[DFT (PBEsol)] ordered GaP₀.₂₅As₀.₂₅Sb₀.₅ (Pmm2, no. 25), +1.5% axial strain along [010] at fixed cross-section (remark: without LO-TO splitting): top zone-centre optical mode = 314 cm^-1